{"compound": "PtAl2", "space_group": "No. 225", "system": "free-standing [110] NW (diameter 0.76 nm), 11 atoms per unit cell, composition Al7Pt4, T = 300 K, transport along the wire axis", "method": "PBEsol + non-self-consistent spin-orbit coupling on rescaled r²SCAN geometries", "remark": "not checked against measurements; run without spin, though it may be magnetic", "ballistic conductance at -0.2 eV relative to the Fermi level [G₀]": 1.47, "ballistic conductance at -0.1 eV relative to the Fermi level [G₀]": 2.01, "ballistic conductance at +0.1 eV relative to the Fermi level [G₀]": 4.04, "ballistic conductance at +0.2 eV relative to the Fermi level [G₀]": 2.77}
{"compound": "Mo2N", "space_group": "No. 141", "system": "free-standing [110] NW (diameter 0.48 nm), 9 atoms per unit cell, composition Mo6N3, T = 300 K, transport along the wire axis", "method": "PBEsol on rescaled r²SCAN geometries", "remark": "not checked against measurements; partly reconstructed from the ideal cut; functionals differ widely on its moments", "ballistic conductance Gb [G₀]": 1.01, "Sharvin conductance per unit area [×10¹⁵ S/m²]": 0.442, "(G_bal/A)/(G_bal/A)_bulk": 0.473, "relative conductivity σ/σ_bulk (constant-τ approximation, same τ for both)": 0.333}
{"compound": "TaN", "space_group": "No. 225", "system": "free-standing [100] NW (diameter 0.99 nm), 32 atoms per unit cell, composition Ta16N16, T = 300 K, transport along the wire axis", "method": "PBEsol + non-self-consistent spin-orbit coupling on rescaled r²SCAN geometries", "remark": "not checked against measurements; functionals differ widely on its moments", "ballistic conductance Gb [G₀]": 7.94, "Sharvin conductance per unit area [×10¹⁵ S/m²]": 0.803, "(G_bal/A)/(G_bal/A)_bulk": 0.569, "relative conductivity σ/σ_bulk (constant-τ approximation, same τ for both)": 0.244}
{"compound": "Re", "space_group": "No. 194", "system": "free-standing [2-1-10] NW (diameter 0.74 nm), periodic cell of 8 atoms, current parallel to the wire, at 300 K", "method": "r²SCAN", "remark": "not checked against measurements; partly reconstructed from the ideal cut", "ballistic conductance Gb [G₀]": 6.86, "Sharvin conductance per unit area [×10¹⁵ S/m²]": 1.25, "(G_bal/A)/(G_bal/A)_bulk": 1.12, "relative conductivity σ/σ_bulk (constant-τ approximation, same τ for both)": 1.14}
{"compound": "Ru2Al3", "space_group": "No. 139", "system": "free-standing [100] NW (diameter 0.63 nm), 7 atoms per unit cell, composition Al4Ru3, T = 300 K, transport along the wire axis", "method": "PBEsol + non-self-consistent spin-orbit coupling on rescaled r²SCAN geometries", "remark": "not checked against measurements; its moments gain little, and may vanish with more k-points; run without spin, though it may be magnetic", "ballistic conductance at -0.2 eV relative to the Fermi level [G₀]": 5.83, "ballistic conductance at -0.1 eV relative to the Fermi level [G₀]": 5.42, "ballistic conductance at +0.1 eV relative to the Fermi level [G₀]": 2.99, "ballistic conductance at +0.2 eV relative to the Fermi level [G₀]": 3.00}
{"compound": "Ni", "space_group": "No. 225", "system": "free-standing [111] NW (diameter 0.47 nm), periodic cell of 10 atoms, current parallel to the wire, at 300 K", "method": "r²SCAN on rescaled PBEsol geometries", "remark": "not checked against measurements; a lower magnetic state may have been missed; very sensitive to the Fermi level", "ballistic conductance Gb [G₀]": 2.10, "Sharvin conductance per unit area [×10¹⁵ S/m²]": 0.932, "(G_bal/A)/(G_bal/A)_bulk": 0.580, "relative conductivity σ/σ_bulk (constant-τ approximation, same τ for both)": 0.894, "majority-spin fraction of the ballistic conductance [%]": 71}
{"compound": "WSi2", "space_group": "No. 139", "system": "free-standing [100] NW (diameter 2.04 nm), 78 atoms per unit cell, composition W26Si52, T = 300 K, transport along the wire axis", "method": "RPBE on rescaled r²SCAN geometries", "remark": "not checked against measurements; functionals differ widely on its moments; its moments gain little, and may vanish with more k-points", "ballistic conductance at -0.2 eV relative to the Fermi level [G₀]": 16.4, "ballistic conductance at -0.1 eV relative to the Fermi level [G₀]": 15.4, "ballistic conductance at +0.1 eV relative to the Fermi level [G₀]": 12.7, "ballistic conductance at +0.2 eV relative to the Fermi level [G₀]": 11.1}
{"compound": "Nb3Al", "space_group": "No. 223", "system": "free-standing [111] NW (diameter 0.45 nm), 8 atoms per unit cell, composition Al2Nb6, T = 300 K, transport along the wire axis", "method": "r²SCAN", "remark": "not checked against measurements; partly reconstructed from the ideal cut; magnetic here, unlike the bulk, perhaps spuriously; functionals differ widely on its moments; another spin state competes; another spin state is nearly tied, and may conduct very differently; gapped, so only thermal carriers conduct and the value is very unsure", "ballistic conductance Gb [G₀]": 0.0200, "Sharvin conductance per unit area [×10¹⁵ S/m²]": 0.0099, "(G_bal/A)/(G_bal/A)_bulk": 0.0097, "relative conductivity σ/σ_bulk (constant-τ approximation, same τ for both)": 0.0046}